Calculated properties

formula; case; functional; remark; result
bare TiN(100); "reaction C4H4N* + H2 → pyrrole + H* at a full inhibitor layer of pyrrole (bound by pyrrole → C4H4N* + ½ H2; 3.9 per nm²), 1.78 nm² cell, gas at 10 Pa"; transition-state theory on optB88-vdW//r2SCAN+rVV10; "r2SCAN+rVV10 missed its lab check on layers' densities and losses; a lower path may exist"; "log10(k_−1/s⁻¹) for the reverse step at 250 °C 8.6; log10 of the reaction probability per impingement at T = 250 °C -11.2"
bare Ru(0001); "reaction Ru(cymene)(chd) → C16H21Ru* + H* (by C-H scission; Ru(cymene)(chd) = (1,3-cyclohexadiene)(p-cymene)ruthenium) at a full inhibitor layer of bis(dimethylamino)dimethylsilane (bound by SiMe2(NMe2)2 → SiC6H17N2* + ½ H2; 1.9 per nm²), less one molecule per cell,, 1.57 nm² cell, gas at 10 Pa"; transition-state theory on optB88-vdW//r2SCAN+rVV10; "not checked against measurements; a spectator ligand has slipped on or left its metal; from a constrained structure, not a true saddle; the top may be a constrained point on the way into the layer; with estimated vibrations"; log10(k_−1/s⁻¹) for the reverse step at 250 °C -0.8
clean Cu(111); "reaction TiBr4 → TiBr3* + Br* at a full inhibitor layer of butanethiol (bound by BuSH → C4H9S* + ½ H2; 6.1 per nm²), 1.48 nm² surface unit cell, gas-phase pressure of 10 Pa"; transition-state theory on optB88-vdW//r2SCAN+rVV10; "not checked against measurements; a product has no bond to the surface, and might desorb; an inhibitor lifts off the surface, over an unknown barrier; from a constrained structure, not a true saddle; includes a rearrangement of the surface; the inhibitors move aside, over an unknown barrier; the top may be a constrained point on the way into the layer; with estimated vibrations"; log10(k_−1/s⁻¹) for the reverse step at 400 °C -7.2
aminated monoclinic HfO2(001), with 3.8 bridging NH2 and 3.8 bridging OH per nm²; reaction O-H* + MoCl5 → O-MoCl4* + HCl, 1.06 nm² cell, gas at 10 Pa; transition-state theory on r2SCAN+rVV10; "this method missed its lab check on sticking probabilities; the slab has a lower form; with estimated vibrations"; "log10(k_−1/s⁻¹) for the reverse step at 250 °C 10.9; log10 of the reaction probability per impingement at T = 250 °C 0.0"
clean W(110); "reaction WOCl4 → WOCl3* + Cl* at a full inhibitor layer of aniline (bound by aniline → C6H6N* + ½ H2; 2.7 per nm²), 1.48 nm² surface unit cell, gas-phase pressure of 10 Pa"; transition-state theory on r2SCAN+rVV10; "not checked against measurements; each molecule is taken to wait as the bound ion; from a constrained structure, not a true saddle; with estimated vibrations"; log10(k_−1/s⁻¹) for the reverse step at 400 °C 7.7